{"compound": "monoclinic La4CoCu3(001) surface", "space_group": "Pm", "method": "r²SCAN+rVV10", "surface energy [J/m²]": 1.11}